Computed values

α-cristobalite SiO2(101) with 4.9 single silanols per nm², band of the antisymmetric Mo-Cl stretch of Cl bonded to Mo (the higher in wavenumber of 2 such; one mode per cell) at the reacting site after the step O-MoCl4* + SiH4 → O-MoHCl3* + SiH3Cl (earlier: MoCl5 binds at O-H and loses Cl as HCl), 1.6 nm² cell | PBEsol (remark: the product may have lower forms) | bond length averaged over the stretching bonds: 2.263 Å